[evGW0@r2SCAN] ZnHgSSe (P3m1, trigonal), biaxial ε∥ = -3%, (10-10) plane: calculated Eg^dir = 1.202 eV